At the DFT (PBEsol) level, SrTiO3 perovskite containing 1 strontium vacancy and 1 oxygen vacancy per 8 formula units (lowest-energy configuration found, zero stress) (remark: not checked against measurements) shows an energy relative to 0.875 perovskite SrTiO3 + 0.125 rutile TiO2 of 270.7 meV per formula unit.